Compound; Space group; Theory; Remark; net spin moment [Bohr magnetons per atom]
Ba3Te4; #71; DFT-PBE; -; 0.00
Ga2BaSe4; #97; rev-vdW-DF2; -; 0.00
Cs3As; #59; DFT-r2SCAN; -; 0.00
WCrOF4; #2; r2SCAN+U; -; 0.00
MnCoSr2O6; #139; DFT-r2SCAN; -; 0.78
Mo2CrO5; #2; r2SCAN+U; the magnetic order is undecided; 0.25
VTa4O4; #65; DFT-PBE; -; 0.07
CsCo3O6; C2; r2SCAN+U; -; 0.00
AlCu5S4; #111; DFT-r2SCAN; -; 0.00
Fe2Rb3O5; #8; r2SCAN+U; the magnetic order is undecided; 0.00
BiBO3; #167; HSE06+D3; -; 0.00
Ba5Fe11O23B; #146; DFT-r2SCAN; -; 0.12
SnNi2Sb3As2; #2; DFT-r2SCAN; -; 0.00
GaNiLa; #14; DFT-r2SCAN; -; 0.00
IrV5Si2; #6; DFT-r2SCAN; -; 0.00
Rb2AgFeF6; Fm-3m; DFT-r2SCAN; -; 0.00